Ca2Ag3AuGe2S4Se4 (P2) by GGA-PBEsol (remark: doubtful: it relaxed to a cell whose proportions differ from the given one's by over 8%) -> formation energy -0.63 eV atom⁻¹
hexagonal Mn$_2$Ge (P-62m, No. 189) by GGA-PBEsol -> formation energy -0.04 eV atom⁻¹
monoclinic ordered Al$_{0.75}$Ga$_{0.25}$Te$_{0.25}$Se$_{0.25}$S$_{0.5}$ (Pm, No. 6) by GGA-PBEsol -> formation energy -0.56 eV atom⁻¹
orthorhombic Pb$_4$Si$_4$Ge$_3$C$_5$ (Imm2, No. 44) by LDA (remark: doubtful: it includes the strain energy of another functional's geometry) -> formation energy 0.65 eV atom⁻¹